First-principles data

Task: estimate the ωB97M-V/SMD//B3LYP-D4 with no outer waters result for [Hf(H₃SiO₄)₂(H₂O)₆]²⁺ in aqueous solution (dodecahedral, singlet, ligand bound by 2 O, protonated at O ×6; ligand, in any protonation state: silicate).
Answer: minimum Wiberg bond index between Hf and the ligand's O atoms 0.75, highest Wiberg bond order from Hf to the ligand's O 0.77, lowest Hf–OH2 Wiberg bond index 0.31 and greatest Hf–O_w Wiberg index among the water ligands 0.36